Pb6SSeTe4 (Cm), -1% biaxial strain in the (100) plane by GFN1-xTB (tight binding) -> cell volume per atom 27.8 Å³/atom
La5Ag4Cd (P4/mmm), +2% biaxial strain in (001), no Poisson relaxation by DFT-PBEsol -> computed VBM–CBM gap 0.00 eV
C7H5Br2NO2 (P-1), +2% uniaxial strain along [010], other dimensions held by r²SCAN+rVV10 -> harmonic mean of the directional hole effective masses 2.647 m₀, strain energy Es 0.465 meV/atom, uniaxial tensile stress (negative in compression) 0.600 GPa
YGaH4F2 (I4/mmm) by SevenNet-0 (machine-learned potential) -> elastic stiffness c11 37.61 GPa, elastic stiffness c12 29.45 GPa, elastic stiffness c13 -4.47 GPa, elastic stiffness c33 121.6 GPa, elastic stiffness c44 -84.86 GPa
Ca2Ni2O5 (P4/mmm), +1.2% biaxial strain in the (110) plane by DFT-r2SCAN -> N(E) within ~0.2 eV of EF 0.426 states/eV per atom, strain energy Es 2.906 meV/atom, average in-plane stress (tensile positive) 3.494 GPa
UAu2 (P6/mmm) by DFT (LDA) (remark: not the ground state) -> formation energy -0.20 eV atom⁻¹
WCo7 (Fm-3m), -1% biaxial strain in the (001) plane by DFT-r2SCAN -> magnetic moment 1.10 μB per atom
Cd7BeS6Se2 (P3m1) by DFT-HSE06 -> ρ 4.769 g/cm^3, nearest-neighbor distance averaged over all atoms 2.485 Å, a 4.122 Å, c lattice constant 27.13 Å, mean distance between the beryllium site and the 4 closest atoms 2.368 Å
Mg6SeS2Te3 (P31m), -0.5% biaxial strain in the (0001) plane by DFT-HSE06 -> average electron effective mass 0.24 m₀
AgZn5 (P-62m) by PET-OMAD-S (machine-learned potential) -> lowest zone-center optical phonon frequency (negative if imaginary) 93.23 cm^-1
wurtzite cadmium monoxide, Cmc2₁ starting structure by RPA@r²SCAN -> relative energy vs. the wurtzite polymorph 0.010 meV/atom
SrCu4P3 (P4/mmm) by PET-OMat-S (machine-learned potential) (remark: without LO-TO splitting) -> highest optical phonon frequency at Γ 317 cm^-1
LiZrRhSn (F-43m) by DFT-r2SCAN -> cell volume per atom 16.8 Å³/atom
CaRuFeP2 (I-4m2), on the lattice of SrRuFeP2 by HSEsol -> N(E) within ~0.2 eV of EF 0.306 states/eV per atom
WMnFeAl (F-43m) by OFR2 -> formation energy -0.26 eV atom⁻¹
Ta2Mo5 (C2/m) by DFT-PBEsol -> bulk elastic modulus 261 GPa
C10H6Ga2F4N4 (C2/m), +1.5% axial strain in the [001] direction by rVV10 -> cell volume per atom 11.8 Å³/atom
C4F6 (R-3m) by rVV10 (remark: doubtful: two programs disagree under rVV10) -> cell volume per atom 13.3 Å³/atom
CdHgZn2Te4 (Pm), +1.2% biaxial strain in the (001) plane by DFT-r2SCAN -> cell volume per atom 32.3 Å³/atom
InSiO3 (P-31m) by mBJ -> computed VBM–CBM gap 4.06 eV
Cd6BeTe7 (R3m) by DFT-r2SCAN -> formation energy -0.50 eV atom⁻¹
B5AlN4As2 (R3) by RPA@r²SCAN -> formation energy -0.41 eV atom⁻¹
CaLaRh4Ge4 (P4/mmm) by DFT-PBEsol -> lowest zone-center optical phonon frequency (negative if imaginary) 69.54 cm^-1
WMo2VSe8 (P3m1) by r²SCAN+D3(BJ) -> Voigt–Reuss–Hill shear modulus 34.17 GPa, E_VRH 83.55 GPa, elastic stiffness c11 180.1 GPa, elastic stiffness c12 44.89 GPa, elastic stiffness c13 11.11 GPa, elastic stiffness c33 51.04 GPa